Computed values

- ordered Ta2.5Nb0.5Si2 [P4/m]: optPBE-vdW DOS near EF (about ±0.2 eV) 0.603 states/eV per atom
- La2Lu2Ge2O [I4/mmm]: LDA (VWN) DOS near EF (about ±0.2 eV) 0.974 states/eV per atom
- Sc2Pd3Ag [P4mm], +1% biaxial strain in the (001) plane: r2SCAN DOS near EF (about ±0.2 eV) 0.560 states/eV per atom, total energy per atom referenced to zero strain 1.492 meV/atom, mean biaxial stress (tension positive) 1.497 GPa
- Bi2AsTe [R-3m]: optB86b-vdW (remark: doubtful) DOS near EF (about ±0.2 eV) 0.634 states/eV per atom, mean carrier speed at the Fermi energy 8.900 10⁵ m/s
- TiMoCo4Ag2 [P-4m2]: HISS DOS near EF (about ±0.2 eV) 0.390 states/eV per atom
- TiNbNiSi3 [Amm2]: HSE06 DOS near EF (about ±0.2 eV) 0.394 states/eV per atom
- HfCuSiAs [P4/nmm]: SCAN DOS near EF (about ±0.2 eV) 0.164 states/eV per atom
- PtCu3Al6 [P3m1], +2.4% biaxial strain in the (0001) plane, other dimensions held: AM05 DOS near EF (about ±0.2 eV) 0.290 states/eV per atom
- TaPtS4 [P2/m]: vdW-DF-cx DOS near EF (about ±0.2 eV) 0.535 states/eV per atom
- PbFe2F6 [P-31m]: r2SCAN+rVV10 DOS near EF (about ±0.2 eV) 0.890 states/eV per atom, spin polarization P close to the Fermi level -100 %, largest atomic spin magnetic moment 3.718 Bohr magnetons
- PbNiBiF [P4/nmm], +1.5% uniaxial strain along [001]: HSE06 (remark: doubtful: the k-mesh, or the interpolation on it, may be too coarse) DOS near EF (about ±0.2 eV) 0.356 states/eV per atom
- NaCl-type HgSe, at 4.5 GPa: mBEEF DOS near EF (about ±0.2 eV) 0.483 states/eV per atom, mean carrier speed at the Fermi energy 6.927 10⁵ m/s
- AlB4NP4 [R3m], at 5 GPa: GFN1-xTB (tight binding) DOS near EF (about ±0.2 eV) 0.120 states/eV per atom
- Pd6BiTe2 [I4mm]: TM DOS near EF (about ±0.2 eV) 0.572 states/eV per atom
- B19 MoRh, +1.2% uniaxial strain along [100]: vdW-DF-cx DOS near EF (about ±0.2 eV) 0.791 states/eV per atom, mean carrier speed at the Fermi energy 5.115 10⁵ m/s
- 1T-TaS2 [P-3m1], -0.75% uniaxial strain along [11-20]: rev-vdW-DF2 DOS near EF (about ±0.2 eV) 0.485 states/eV per atom, mean carrier speed at the Fermi energy 5.386 10⁵ m/s, total energy per atom referenced to zero strain 0.579 meV/atom, stress along the uniaxial loading direction (positive for tension) -1.251 GPa
- Mn3Pt7 [C2/m], -2% uniaxial strain along [010]: PBEsol DOS near EF (about ±0.2 eV) 0.856 states/eV per atom, spin polarization P close to the Fermi level 36.20 %, largest atomic spin magnetic moment 3.703 Bohr magnetons, total energy per atom referenced to zero strain 2.920 meV/atom, stress along the uniaxial loading direction (positive for tension) -3.200 GPa
- Ga5N4P [I-4m2], -0.5% biaxial strain in the (001) plane: SG4 DOS near EF (about ±0.2 eV) 0.053 states/eV per atom, total energy per atom referenced to zero strain 0.397 meV/atom, mean biaxial stress (tension positive) -0.982 GPa
- W2Si3C5 [Imm2], +3% uniaxial strain along [010]: mBEEF (remark: doubtful: the cells may differ in a second way, such as a distortion that only some of them made, so their differences needn't come from the stated change) DOS near EF (about ±0.2 eV) 0.409 states/eV per atom
- La2AgSi [Fm-3m]: r2SCAN DOS near EF (about ±0.2 eV) 0.927 states/eV per atom, mean carrier speed at the Fermi energy 2.525 10⁵ m/s, Poisson's ratio (Hill) 0.341, speed of sound (longitudinal, polycrystalline) 3.736 km/s, transverse elastic wave velocity in the polycrystal 1.834 km/s, Debye temperature ΘD from the average sound velocity 205.2 K
- Ta5W2 [C2/m]: LDA DOS near EF (about ±0.2 eV) 0.934 states/eV per atom
- ZrV2Te4 [C2/m]: BEEF-vdW DOS near EF (about ±0.2 eV) 0.840 states/eV per atom, largest atomic spin magnetic moment 1.849 Bohr magnetons
- Co3NiCu2 [P4mm], -0.5% biaxial strain in the (001) plane: r2SCAN DOS near EF (about ±0.2 eV) 0.653 states/eV per atom, spin polarization P close to the Fermi level -57.82 %, largest atomic spin magnetic moment 1.927 Bohr magnetons, total energy per atom referenced to zero strain 0.459 meV/atom, mean biaxial stress (tension positive) -1.288 GPa
- Au6Si [P4/mmm]: PBEsol (remark: doubtful) DOS near EF (about ±0.2 eV) 0.329 states/eV per atom
- CuO [Cmce], +2.25% shear strain between [010] and [100]: r2SCAN+rVV10 DOS near EF (about ±0.2 eV) 0.647 states/eV per atom, total energy per atom referenced to zero strain 0.358 meV/atom, shear component of the stress tensor 0.432 GPa
- Sc2Se [P-3m1]: OFR2 DOS near EF (about ±0.2 eV) 0.988 states/eV per atom
- Sn4GeSiC2 [Pm]: LDA DOS near EF (about ±0.2 eV) 0.202 states/eV per atom
- Ru3Al2Si [Cmmm], +4.5% biaxial strain in the (100) plane, other dimensions held: PBEsol DOS near EF (about ±0.2 eV) 0.659 states/eV per atom, total energy per atom referenced to zero strain 78.19 meV/atom, mean biaxial stress (tension positive) 19.73 GPa
- Ta4RhFe3 [P4/mmm], +1.5% shear strain between [100] and [001]: PBEsol DOS near EF (about ±0.2 eV) 0.902 states/eV per atom, spin polarization P close to the Fermi level 37.81 %, largest atomic spin magnetic moment 1.340 Bohr magnetons, total energy per atom referenced to zero strain 0.637 meV/atom, shear component of the stress tensor 0.950 GPa
- CaPt2Au4 [I4/mmm], +1.2% uniaxial strain along [110]: r2SCAN DOS near EF (about ±0.2 eV) 0.383 states/eV per atom, total energy per atom referenced to zero strain 1.335 meV/atom, stress along the uniaxial loading direction (positive for tension) 1.794 GPa
- Ta4IrZn3 [Pmmm]: optB88-vdW DOS near EF (about ±0.2 eV) 0.510 states/eV per atom
- LaYSbBi [R3m]: HISS+SOC DOS near EF (about ±0.2 eV) 0.105 states/eV per atom